Calculated properties

Within r²SCAN+D3(BJ), copper(I) telluride [C2/m, No. 12] is found to have a shortest interatomic distance involving Cu of 2.481 Å.